crystal; symmetry; case; observed; theory; remark; result
Zr₁₅YO₁₂N₁₃(10-11) surface; R3, #146; -; -; r2SCAN; -; surface energy 1.52 J/m2
HfY₂N₃; P-3m1, #164; dilute limit of O doping; -; r2SCAN; -; "heat of solution of O on N's site -7.25 eV; heat of solution of O on N's site at saturation -0.66 eV; change of volume by one atom of O on N's site -2.2 Å³"
Al₁₆PtPb₇Se₁₆S₁₆; C2, #5; -; -; HSEsol; -; net moment 0.00 μB/atom
BeBaSi(10-12) surface; P6₃/mmc, #194; -; -; r2SCAN+rVV10; -; work function 2.78 eV
Ge₂₀Si₃; Pm-3n, #223; -; -; r2SCAN; -; net moment 0.00 μB/atom
VO; Pmmn; -; VO (rock salt, Fm-3m): density 5.55 g/cm³ (298.15 K, highly defective lattice, about 15% below X-ray density, pyknometry); r2SCAN+U; -; density 5.55 g/cm³
Au₃K₂Te₃; P6₃/mcm, #193; -; -; r2SCAN; -; volume 35.2 Å³/atom
TiLiSiO₄(201) surface; Pnma, #62; -; -; r2SCAN; may be polar; surface energy 1.19 J/m2
AuCu₄Sc(110) surface; F-43m, #216; -; -; r2SCAN; -; surface energy 1.70 J/m2
ZrSc₄N₄(310) surface; I4/m, #87; -; -; r2SCAN; -; surface energy 1.48 J/m2
AlSm₃O₆; Cmc2₁, #36; -; -; DD-RSH-CAM; 4f levels left out; calculated band gap by DD-RSH-CAM 7.25 eV
PtBaO₂; Pnma, #62; -; -; HSE06; -; calculated least direct gap 3.14 eV
Mo₂KO₅; Immm, #71; -; -; r2SCANh; -; volume 14.0 Å³/atom
Ga₂RuMg₃; Immm, #71; -; -; r2SCAN; -; volume 17.7 Å³/atom
SnZrO₃; P2₁/c, #14; -; -; G0W0 with the Bethe-Salpeter equation (from r2SCAN); -; "calculated optical gap by G0W0 and the Bethe-Salpeter equation 3.36 eV; energy of the lowest direct exciton by G0W0 and the Bethe-Salpeter equation 3.38 eV; calculated binding energy of the exciton that the optical gap counts 0.35 eV"
Tb₄Gd₃CaN₈(110) surface; I4/mmm, #139; -; -; r2SCAN; -; surface energy 1.03 J/m2
GaZn₂PN₄; I-4, #82; -; -; r2SCAN+rVV10; -; "density 5.67 g/cm³; energy above competing phases 11 meV/atom; cohesive energy 4.29 eV/atom"
Hf6Ga3Ge5Si2Te2; I-4m2; (001) surface; -; r2SCAN+rVV10; -; work function 4.90 eV
DyGaO3; Pnma; -; -; r2SCAN; 4f moments left out; net moment 0.00 μB/atom
Al₂Zn₁₂CuCs; P-62m, #189; -; -; r2SCAN+rVV10; -; net moment 0.00 μB/atom
Hf₄SiN₃; P6₃/mmc, #194; -; -; r2SCAN, harmonic; -; "lowest optical phonon at Γ (negative if imaginary) by r2SCAN 43 cm⁻¹; highest phonon at Γ without the LO shift by r2SCAN 537 cm⁻¹; lowest phonon among the waves that double the cell (negative if imaginary) by r2SCAN 25 cm⁻¹; most imaginary phonon (negative, or 0 if there is none) by r2SCAN 0 cm⁻¹; top of the phonon spectrum by r2SCAN 558 cm⁻¹; mean phonon frequency by r2SCAN 284 cm⁻¹"
NbKTe₂(10-11) surface; P6₃/mmc, #194; -; -; r2SCAN+rVV10; -; surface energy 0.55 J/m2
ordered Ge₀.₁₂₅Si₀.₈₇₅; P-43m, #215; -; -; r2SCAN; -; energy of formation 0.00 eV/atom
AlCd₆Cu₁₁SrGe₅Te₂₄; P1, #1; -; -; r2SCAN; -; energy of formation -0.28 eV/atom
Th₆Pr₄H₆Se₁₅; P6₃/m, #176; -; -; r2SCAN; 4f moments left out; net moment 0.00 μB/atom
Zr₂Ge₂SbTe; P4mm, #99; -; -; r2SCAN; -; calculated band gap 0.00 eV
V₂Cr₂Tl₃KCl₁₀F₂; P1, #1; neutral vanadium monovacancy (v_V); -; r2SCAN; -; change of the net moment by a vacancy 1 μB
Ga₁₂Mg₁₇(321) surface; I-43m, #217; -; -; r2SCAN; -; surface energy 0.71 J/m2
W₃Bi₄O₁₅; Ima2, #46; -; -; r2SCAN; -; net moment 0.00 μB/atom
W₇S₃₀(001) surface; P1, #1; against: water; -; band alignment (HSE06, as a correction to r2SCAN+rVV10); -; "margin for making hydrogen at pH 7 by HSE06 0.57 eV; margin for making oxygen at pH 7 by HSE06 0.75 eV; limiting margin for splitting neutral water by HSE06 at the most stable face 0.57 eV"
FeCa₃O₄; Cm, #8; -; -; HSE06; -; calculated band gap 3.16 eV
GaSi₃C₃N; R3m, #160; -; -; a learned potential, harmonic, on a structure that the potential relaxed and DFT didn't; -; "lowest optical phonon at Γ (negative if imaginary) by a learned potential 144 cm⁻¹; highest phonon at Γ without the LO shift by a learned potential 938 cm⁻¹; lowest phonon among the waves that double the cell (negative if imaginary) by a learned potential 85 cm⁻¹; most imaginary phonon (negative, or 0 if there is none) by a learned potential 0 cm⁻¹; top of the phonon spectrum by a learned potential 979 cm⁻¹; mean phonon frequency by a learned potential 565 cm⁻¹"